First-principles data

With r2SCAN meta-GGA, we obtain for tetragonal As1 Cu1 Ga1 Pd4 (P4/mmm, No. 123) a permittivity at 633 nm (ε1) of -4.6 and a permittivity at 633 nm (ε2) of 18.

Calculations on trigonal As2 Ge1 Te6 Tl2 (P-3, No. 147) with r2SCAN+rVV10 yield a permittivity at 633 nm (ε1) of 16 and a permittivity at 633 nm (ε2) of 11.

Calculations on orthorhombic Au1 B1 Ir1 (Fddd, No. 70) with r2SCAN meta-GGA yield a permittivity at 633 nm (ε1) of 5.1 and a permittivity at 633 nm (ε2) of 23.

With r2SCAN meta-GGA, we obtain for orthorhombic Ga4 La1 Sr2 (Immm, No. 71) a permittivity at 633 nm (ε1) of 2.3 and a permittivity at 633 nm (ε2) of 16.

With r2SCAN meta-GGA, we obtain for orthorhombic In4 Ir1 La2 Ru1 (Amm2, No. 38) a permittivity at 633 nm (ε1) of 6.9 and a permittivity at 633 nm (ε2) of 19.

Calculations on Ti4SnC2 (R-3m) with r2SCAN meta-GGA yield a permittivity at 633 nm (ε1) of 1.7 and a permittivity at 633 nm (ε2) of 14.

With r2SCAN meta-GGA, we obtain for Ce3Al (Pm-3m) a permittivity at 633 nm (ε1) of -11 and a permittivity at 633 nm (ε2) of 30.

Calculations on orthorhombic Ag10 Ca1 Ga2 (Fmmm, No. 69) with r2SCAN meta-GGA yield a permittivity at 633 nm (ε1) of -19 and a permittivity at 633 nm (ε2) of 10.